DFT results

When V6Mo3MnCr2 [Cmmm] (-1.2% uniaxial strain along [010]) is calculated with r2SCAN+rVV10, the volume is 13.0 Å³/atom.